Simulation summary

formula & space group & case & functional & remark & ⁶⁹Ga isotropic hyperfine coupling [MHz] & b(⁶⁹Ga) (axial hf term, A∥ = a + 2b) [MHz] \\
\hline
wurtzite GaN & P63mc & Mn on Ga's site next to Sn on Ga's site, charge 0, spin 5/2, about C1 symmetry, nucleus: Ga with 4 N at 1.91 to 1.96 Å, 3.19 Å from the atom with the most spin & PBEsol on HSE06 geometries & the isotropic part lacks core polarization & 12.0 & 0.66 \\